Task: estimate the phonons alone in r2SCAN, at 300 K result for BaZn13 [#226].
Answer: r2SCAN electron mean free path at 300 K, including any spin-orbit correction 15.9 nm and ρph(300 K) from r2SCAN with any SOC correction 20.43 μΩ·cm

Q: What does phonons alone in r2SCAN, at 300 K give for B10N2Ti7 [#166]?
A: The r2SCAN electron mean free path at 300 K, including any spin-orbit correction is 13.8 nm and the electron-phonon resistivity ρe-ph at T = 300 K is 21.17 μΩ·cm.

Q: What does phonons alone in r2SCAN, at 300 K give for CCr2Mo [#63]?
A: The r2SCAN electron mean free path at 300 K, including any spin-orbit correction is 2.5 nm and the electron-phonon resistivity ρe-ph at T = 300 K is 47.24 μΩ·cm.

Q: What does phonons alone in r2SCAN, at 300 K give for Ba3LaO4 [#12]?
A: The r2SCAN electron mean free path at 300 K, including any spin-orbit correction is 7.9 nm and the ρph(300 K) from r2SCAN with any SOC correction is 33.18 μΩ·cm.